DFT results

Within r2SCAN+D3(BJ)-ATM, a neutral scandium vacancy (V_Sc) (site 3 of 3) in YScN2 in C2 (36-atom cell) (remark: doubtful: the moment doesn't fit the electron count, so bands are partly filled on this k-mesh) is found to have a net μ_spin per cell of 1.889 μ_B and a largest on-site spin moment of 0.354 μ_B.
Sr substituting for La in NaLa2FeO6 in R-3 (1 in 6) was studied in r2SCAN meta-GGA, where its net μ_spin per cell equals 10 μ_B and its largest on-site spin moment equals 2.480 μ_B.
Within HLE17, In substituting for Sn in SnGeS2Se2 in P21/m (1 in 4) (remark: doubtful: the moment doesn't fit the electron count, so bands are partly filled on this k-mesh) is found to have a net μ_spin per cell of 0.779 μ_B and a largest on-site spin moment of 0.199 μ_B.
Within r2SCAN meta-GGA, neutral antisite aluminum on the phosphorus sublattice (Al_P) (next to 2 Al and 2 Ga) in ordered Ga0.8Al0.2P0.8As0.2 in I-4m2 (50-atom cell) is found to have a net μ_spin per cell of 2 μ_B and a largest on-site spin moment of 0.283 μ_B.
Within r2SCAN meta-GGA, aluminum-site cadmium (Cd_Al) (site 2 of 2) in ordered Sc0.375Ga0.375Al0.25N in Cmm2 (1 in 4) is found to have a net μ_spin per cell of 1 μ_B and a largest on-site spin moment of 0.261 μ_B.
A neutral zinc vacancy (Vac_Zn) in ZnVF5 in C2/c (28-atom cell) was studied in r2SCAN meta-GGA, where its net μ_spin per cell equals 6 μ_B and its largest on-site spin moment equals 1.236 μ_B.
A neutral arsenic vacancy (V_As) (site 2 of 3) in Al6PAs3Sb2 in Pm (24-atom cell) was studied in SCAN (remark: doubtful), where its net μ_spin per cell equals 0.333 μ_B and its largest on-site spin moment equals 0.030 μ_B.
Pb substituting for Ga in GaAl2B2As5 in R3m (1 in 4) was studied in r2SCAN meta-GGA (remark: doubtful: the moment doesn't fit the electron count, so bands are partly filled on this k-mesh), where its net μ_spin per cell equals 0.556 μ_B and its largest on-site spin moment equals 0.108 μ_B.
Cd substituting for Bi in FeBi2 in I4/mcm (1 in 16) was studied in DFT-LDA (remark: doubtful), where its net μ_spin per cell equals 19.55 μ_B.
A neutral fluorine vacancy (V_F) (4-fold site) in Li2BF5 in I41/amd (32-atom cell) was studied in LAK, where its net μ_spin per cell equals 1 μ_B and its largest on-site spin moment equals 0.038 μ_B.
Cadmium-site indium (In_Cd) in CsCdBiBr6 in P312 (1 in 6) was studied in r2SCAN+D4, where its net μ_spin per cell equals 1 μ_B and its largest on-site spin moment equals 0.404 μ_B.
Tellurium-site phosphorus (P_Te) (site 1 of 2) in ordered AgGaS0.5Te1.5 in C2 (1 in 12) was studied in optPBE-vdW (remark: doubtful: the moment doesn't fit the electron count, so bands are partly filled on this k-mesh), where its net μ_spin per cell equals 0.887 μ_B and its largest on-site spin moment equals 0.158 μ_B.
Antimony-site manganese (Mn_Sb) in tetradymite-type Sb2SeTe2 in R-3m (1 in 14) was studied in r2SCAN+D3(BJ), where its net μ_spin per cell equals 4.074 μ_B and its largest on-site spin moment equals 4.352 μ_B.
Within SOGGA11, a neutral iodine vacancy (V_I) (2-fold site) in Zn3PBrI2 in Pm (28-atom cell) is found to have a net μ_spin per cell of 1 μ_B and a largest on-site spin moment of 0.290 μ_B.
A neutral cadmium vacancy (V_Cd) (site 4 of 4) in Cd6Se5Te in Pmm2 (24-atom cell) was studied in TM (remark: doubtful: the moment doesn't fit the electron count, so bands are partly filled on this k-mesh), where its net μ_spin per cell equals 0.707 μ_B and its largest on-site spin moment equals 0.131 μ_B.
Neutral antisite niobium on the molybdenum sublattice (Nb_Mo) (site 2 of 2) in a sheet of NbMo2Se6 (27-atom cell) was studied in r2SCAN+D3(BJ) (remark: doubtful: the moment doesn't fit the electron count, so bands are partly filled on this k-mesh), where its net μ_spin per cell equals 3.75 μ_B and its largest on-site spin moment equals 0.410 μ_B.